First-principles data

According to DFT-PBEsol, GaAlBi2 [Ama2] has an E_form of 0.09 eV atom⁻¹.

According to DFT-PBEsol, K2TeI6 [I4/m] has a ⟨ε∞⟩ of 6.247 and a long-wavelength index of refraction (isotropic average) of 2.499.

At the DFT-PBEsol level, Mn2Mo3Pt2Ni3 intermetallic [P4/mmm] (remark: doubtful: a reported test of magnetic order or of stability may not show what is said of it) shows a magnetic moment of 0.76 μ_B/atom.

At the PET-MAD-S 1.6 (machine-learned potential) level, Mo3Al2 intermetallic [P4/mbm] shows an E_form of 0.01 eV atom⁻¹.